Computed values

| compound | space group | system | theory | remark | ΔE$_{sub}$ [eV] |
|---|---|---|---|---|---|
| NbIr | Pmma | Ti substituting for Ir (site 1 of 2), 1 in 12 | AM05 | doubtful: it includes the strain energy of another functional's geometry | 1.28 |
| NbPt$_{2}$ intermetallic | Immm | $\mathrm{Na_{Nb}}$, 1 in 9 | r²SCAN+SOC | doubtful: it includes the strain energy of another functional's geometry | 2.98 |
| Y$_{3}$Pd$_{8}$Au intermetallic | Cm | $\mathrm{Cu_{Pd}}$ (site 4 of 4), 1 in 24 | DFT (PBEsol) | doubtful: the cells may differ in a second way, such as a distortion that only some of them made, so their differences needn't come from the stated change | 0.24 |
| strontium magnesium tin silicide SrMg$_{2}$SnSi | I4mm | $\mathrm{Ge_{Sn}}$, 1 in 5 | r2SCAN meta-GGA | - | -0.08 |
| Sb$_{2}$Se$_{2}$Te | R$\bar{3}$m | $\mathrm{Br_{Te}}$, 1 in 7 | SCAN+rVV10 | doubtful: it includes the strain energy of another functional's geometry | -0.49 |
| Y2Rh2In | C2/m | La substituting for Y, 1 in 12 | AM05 | doubtful: it includes the strain energy of another functional's geometry | 0.35 |
| B2 ruthenium monoaluminide | Pm$\bar{3}$m | $\mathrm{Lu_{Ru}}$, 1 in 16 | rev-vdW-DF2 | doubtful: it includes the strain energy of another functional's geometry | 0.78 |
| Sr$_{2}$Ag$_{3}$ZnAl$_{4}$ intermetallic | C222 | $\mathrm{Au_{Ag}}$ (4-fold site), 1 in 9 | PET-OMat-S (machine-learned potential) | - | -0.93 |